DFT results

formula	symmetry	method	Reuss bulk modulus at 300 K by a learned potential [GPa]
titanium niobium boride Ti2NbB4	#44	a learned potential, Reuss's bound at 300 K, on a structure that the potential relaxed and DFT didn't	243.2